formula & system & theory & remark & result \\
\hline
reaction CH3CH2I* → C2H5* + I* on Rh(111) precovered with 1.3 hfac per nm² & 1.57 nm² cell, hfac: hexafluoroacetylacetonate & rev-vdW-DF2 & this method missed its lab check on clean surfaces' barriers; further bonds break past the saddle & intrinsic activation energy of the surface step, from the adsorbed reactant 0.29 eV; reverse Ea relative to isolated adsorbed products 1.51 eV \\
NHN* dissociation to N2* + H* at the (111) surface of platinum & - & RPBE//rev-vdW-DF2 & the saddle is mainly another motion than the bond's breaking & intrinsic activation energy of the surface step, from the adsorbed reactant 0.59 eV \\
reaction Ir(cod)(Cp)* → Ir(Cp)* + cod* on Ir(211) precovered with 7.7 O per nm² & 1.82 nm² cell, cod: 1,5-cyclooctadiene & RPBE//rev-vdW-DF2 & - & intrinsic activation energy of the surface step, from the adsorbed reactant 1.86 eV \\
surface reaction CH3CH(a) → CH2CH(a) + H(a) on the Si termination of HfSi(210) (unit cell axes b < c < a) & - & rev-vdW-DF2 & this method missed its lab check & intrinsic activation energy of the surface step, from the adsorbed reactant 0.79 eV \\
reaction MoCp2Cl2* → MoCpCl2* + (Cp)* on Mo(110) precovered with 9.1 NH per nm² & surface cell area 1.75 nm² & RPBE//rev-vdW-DF2 & the layer rearranges into a higher form than its reference, and a lower one may exist; an adsorbed state may be short-lived; the layer has a lower arrangement that the search missed; only an estimate, as no saddle converged; the reactant is unbound in this method, so this means little & intrinsic activation energy of the surface step, from the adsorbed reactant 1.20 eV \\
SiH3N(CH3)2(ads) → SiH2N(CH3)2(ads) + H(ads) on Si-terminated tetragonal MoSi2(112), N(CH3)2-precovered at 4.0 nm⁻² & surface cell area 1.24 nm² & r2SCAN+rVV10//rev-vdW-DF2 & the same calculation in rev-vdW-DF2 missed its lab check on clean surfaces' barriers; the surface itself rearranges & intrinsic activation energy of the surface step, from the adsorbed reactant 1.11 eV; ETS relative to the gas-phase reactant 0.71 eV \\
the reaction CF2C(O)CC(CF3)O* → CF2C(O)CC(CF2)O* + F* on Al/Cu-terminated η2-CuAl(001) (axes b < c < a) & - & optB88-vdW//rev-vdW-DF2 & the same calculation in rev-vdW-DF2 missed its lab check & intrinsic activation energy of the surface step, from the adsorbed reactant 0.40 eV \\
reaction Ni(CH3NC(CH3)NCH2)(Me-amd)* → Ni(Me-amd)* + CH3NC(CH3)NCH2* on Al-terminated Ni2Al3(10-11) & Me-amd: N,N'-dimethylacetamidinate & RPBE//rev-vdW-DF2 & - & intrinsic activation energy of the surface step, from the adsorbed reactant 0.57 eV \\
Al(CH3)2–H bond-breaking step AlH(CH3)2* → Al(CH3)2* + H* on Al-terminated Al3Ta(110) with 8.6 CH3 nm⁻² preadsorbed & surface cell area 1.4 nm² & r2SCAN+rVV10//rev-vdW-DF2 & the same calculation in rev-vdW-DF2 missed its lab check on clean surfaces' barriers; an adsorbed state may be short-lived; the layer has a lower arrangement that the search missed; the layer rearranges into a higher form than its reference, and a lower one may exist & intrinsic activation energy of the surface step, from the adsorbed reactant 1.30 eV \\
CHC(C)NCCHN(a) → CHC(C)N(a) + CCHN(a), CoSi2(110), Co/Si termination & - & r2SCAN+rVV10//rev-vdW-DF2 & the same calculation in rev-vdW-DF2 missed its lab check & intrinsic activation energy of the surface step, from the adsorbed reactant 0.89 eV \\
reaction Ru(C2H5)Cp(CO)2* → RuCp(CO)2* + C2H5* on Ru(0001) precovered with 7.5 CO per nm² & surface cell area 1.59 nm² & RPBE//rev-vdW-DF2 & the reactant is unbound in this method, so this means little & intrinsic activation energy of the surface step, from the adsorbed reactant 0.79 eV \\
reaction Cu(hfac)(vtms)* → Cu(CF3C(O)CC(CF3)O)(vtms)* + H* on Al/Cu-terminated θ-CuAl2(101) & hfac: hexafluoroacetylacetonate, vtms: vinyltrimethylsilane, SiC5H12 & RPBE//rev-vdW-DF2 & a much lower path may exist & intrinsic activation energy of the surface step, from the adsorbed reactant 1.60 eV; ETS relative to the gas-phase reactant 1.40 eV \\
reaction Ru(dmbd)* → Ru(CH3C(CH)C(CH2)CH3)* + H* on Al/Ru-terminated RuAl(110) & dmbd: 2,3-dimethylbutadiene & RPBE//rev-vdW-DF2 & the barrier may be too low, as DFT didn't follow the whole path & intrinsic activation energy of the surface step, from the adsorbed reactant 0.86 eV \\
reaction AlI* → Al* + I* on Al/Rh-terminated RhAl(110) precovered with 8.9 O per nm² & surface cell area 1.01 nm² & RPBE//rev-vdW-DF2 & the surface itself rearranges; may include a further rebuilding of the surface & intrinsic activation energy of the surface step, from the adsorbed reactant 1.13 eV; reverse Ea relative to isolated adsorbed products 0.74 eV; ΔETS relative to the clean surface (gas-phase reference for both) -0.41 eV \\
splitting of surface-bound SiH3N(CH3)2 into surface-bound SiH2N(CH3)2 and one hydrogen adatom on the nickel/silicon-terminated (010) face of NiSi (b the shortest axis, c the longest) & - & r2SCAN+rVV10//rev-vdW-DF2 & the same calculation in rev-vdW-DF2 missed its lab check & intrinsic activation energy of the surface step, from the adsorbed reactant 0.04 eV; ETS relative to the gas-phase reactant -2.01 eV \\
Nb(CH3)3Cl2* → Nb(CH3)2Cl2* + CH3* on NbSi2(10-12) with Si termination and a CH3 precoverage of 6.5 per nm² & surface cell area 1.53 nm² & optB88-vdW//rev-vdW-DF2 & the same calculation in rev-vdW-DF2 missed its lab check on clean surfaces' barriers; the surface itself rearranges; the barrier may be far too high, as the path may not begin at the reactant's lowest pose; the saddle has no imaginary mode on a rigid slab; the layer rearranges into a higher form than its reference, and a lower one may exist; may include a further rebuilding of the surface & intrinsic activation energy of the surface step, from the adsorbed reactant 1.76 eV \\
SiCl2SiCl3–Cl bond-breaking step Si2Cl6* → SiCl2SiCl3* + Cl* on Si-terminated NiSi2(111) with 5.2 CO nm⁻² preadsorbed & surface cell area 1.15 nm² & optB88-vdW//rev-vdW-DF2 & the same calculation in rev-vdW-DF2 missed its lab check on clean surfaces' barriers; the surface itself rearranges & intrinsic activation energy of the surface step, from the adsorbed reactant 0.88 eV; ETS relative to the gas-phase reactant 0.03 eV; ΔETS relative to the clean surface (gas-phase reference for both) 0.04 eV \\
the reaction Sc(acac)3* → Sc(acac)2* + acac* on Al/Sc-terminated Al3Sc(111) precovered with 1.5 acac per nm² & 2.03 nm² cell, acac: acetylacetonate & rev-vdW-DF2 & this method missed its lab check on clean surfaces' barriers; the saddle has no imaginary mode on a rigid slab; DFT didn't follow the whole path & intrinsic activation energy of the surface step, from the adsorbed reactant 1.00 eV; ETS relative to the gas-phase reactant -1.43 eV; ΔETS relative to the clean surface (gas-phase reference for both) 0.95 eV \\
reaction Hf(HCl)CpNCl2* → HfCpNCl2* + HCl* on Hf/N-terminated HfN(100) & - & RPBE//rev-vdW-DF2 & an adsorbate's ring lies on the surface, and has nearly left its metal; freeing the products takes more than this barrier; only an estimate, as no saddle converged; a reactant or product has no intact minimum; the top lies below the separated reactants or products & intrinsic activation energy of the surface step, from the adsorbed reactant -0.01 eV \\
SiCl(CH3)3* fragmentation step giving SiCl(CH3)2* + CH3* on an Ni(111) slab & - & r2SCAN+rVV10//rev-vdW-DF2 & the same calculation in rev-vdW-DF2 missed its lab check; a lower path, on which other bonds change too, may exist & intrinsic activation energy of the surface step, from the adsorbed reactant 1.46 eV; ETS relative to the gas-phase reactant 0.77 eV \\
reaction Pt(CH3)3(Cp)* → Pt(CH3)3* + (Cp)* on Si-terminated PtSi(011) (axes b < a < c) precovered with 3.8 N(CH3)2 per nm² & surface cell area 1.58 nm² & rev-vdW-DF2 & this method missed its lab check on clean surfaces' barriers; DFT didn't follow the whole path & intrinsic activation energy of the surface step, from the adsorbed reactant 1.22 eV; ETS relative to the gas-phase reactant 0.71 eV \\
the reaction Ta(CH3)(NH2)Cl2* → Ta(CH3)Cl2* + NH2* on N-terminated ε-TaN(10-11) & - & r2SCAN+rVV10//rev-vdW-DF2 & the same calculation in rev-vdW-DF2 missed its lab check & intrinsic activation energy of the surface step, from the adsorbed reactant 0.83 eV \\
reaction Co(iPr-amd)2* → Co(CH3CH(CH2)NC(CH3)NCH(CH3)CH3)(iPr-amd)* + H* on Co/Si-terminated CoSi(100) precovered with 10.2 H per nm² & 1.56 nm² cell, iPr-amd: N,N'-diisopropylacetamidinate & optB88-vdW//rev-vdW-DF2 & the same calculation in rev-vdW-DF2 missed its lab check on clean surfaces' barriers; close to its periodic image, so may depend on the cell's size & intrinsic activation energy of the surface step, from the adsorbed reactant 0.93 eV \\
reaction Ni(iPr-dad)* → Ni* + iPr-dad* on Al-terminated NiAl(100) & iPr-dad: 1,4-diisopropyl-1,4-diazabutadiene & r2SCAN+rVV10//rev-vdW-DF2 & the same calculation in rev-vdW-DF2 missed its lab check; the saddle has no imaginary mode on a rigid slab; the barrier may be too low, as DFT didn't follow the whole path; an earlier saddle may be higher & intrinsic activation energy of the surface step, from the adsorbed reactant 0.88 eV \\